DFT results

| Compound | Symmetry | Method | Volume [Å³/atom] |
|---|---|---|---|
| CaNiF5 | C2/m | r2SCAN+U | 15.7 |